r2SCAN meta-GGA gives Cu4Hf7S16 (R3m) an energy separation between the two highest valence bands of 0.00 eV.